Calculated properties

Crystal & Case & Functional & O vacancy migration barrier along the lowest-energy path (machine-learning potential) [eV] \\
\hline
double perovskite NiMnSc$_2$O$_6$ & ion: O, by: vacancy, directions: 1 & a learned potential (on structures that it relaxed and DFT didn't) & 0.98 \\